{"formula": "amorphous La0.7Sr0.3O1.35 on 4H-SiC", "xc": "r2SCAN with hybrid band edges", "remark": "a learned potential made the glass; this method failed a lab check: barrier for electrons", "conduction band offset (La₀.₇Sr₀.₃O₁.₃₅ minus 4H-SiC) [eV]": -0.327}